First-principles data

HSE06 with spin–orbit coupling gives electron transport in Cs(NH3)NH2 (space group Pnma, orthorhombic) a highest power factor normalised by the relaxation time at room temperature of 2.7 ×10¹⁰ W/(m K² s), a highest power factor normalised by the relaxation time at 600 K of 7.5 ×10¹⁰ W/(m K² s) and a highest power factor normalised by the relaxation time at 900 K of 14 ×10¹⁰ W/(m K² s).